Simulation summary

Crystal; Symmetry; System; Method; Remark; Result
K₂NaGaAs₂; No. 15; Ti replacing Ga, 1 in every 4 substituted; HSEsol; doubtful: the run may have ended in a false, metastable or unconverged electronic or spin state; "calculated maximum gap around the Fermi energy 1.406 eV; calculated E_gap (HOMO-LUMO) 0.000 eV; net μ_spin per cell 0.500 Bohr magnetons; largest single-site spin moment (m_max) 0.455 Bohr magnetons"
GeBiSb₃Te₇; No. 156; neutral Te vacancy (site 5 of 7), 36-atom simulation cell; DFT (LDA); -; "calculated maximum gap around the Fermi energy 0.274 eV; calculated E_gap (HOMO-LUMO) 0.274 eV"
Ti₂N₂O; No. 36; -; DFT-PBEsol; doubtful: it relaxed to a cell whose proportions differ from the given one's by over 8%; "calculated maximum gap around the Fermi energy 2.096 eV; calculated E_gap (HOMO-LUMO) 2.096 eV"
GaAl₇N₈; No. 6; -; hybrid DFT (HSE06); -; "calculated maximum gap around the Fermi energy 5.219 eV; calculated E_gap (HOMO-LUMO) 5.219 eV"